DFT-HSE06 predicts that substitutional S on the N site (S_N) in wurtzite AlN (charge 0, spin 1/2, about Cs symmetry, nucleus: N with 4 Al at 1.88 to 1.89 Å, 1.89 Å from the atom with the most spin) has a principal ¹⁴N hyperfine value (smallest in size) of 23.7 MHz, a principal ¹⁴N hyperfine value (middle in size) of 23.9 MHz, a principal ¹⁴N hyperfine value (largest in size) of 27.5 MHz and a core-polarization part of the isotropic ¹⁴N hyperfine coupling of -0.57 MHz.